Computed values

PbHfO3 (space group R3c) by r²SCAN with spin-orbit coupling => uniaxial spin fraction at the CB edge (r2SCAN) 54 %, conduction-band-edge spin splitting calculated with r²SCAN 15 meV, single-axis spin fraction at the valence band edge in r²SCAN 92 %, spin splitting at the top of the valence band with the r2SCAN meta-GGA 15 meV, CBM Rashba splitting parameter calculated with r²SCAN 0.33 eV Å